Crystal & Symmetry & Functional & Electron band mass [m_0] \\
\hline
rhombohedral MgZnSn$_2$O$_6$ & R3 & r2SCAN & 0.27 \\
trigonal CaGaGeH & P3m1 & r2SCAN & 0.27 \\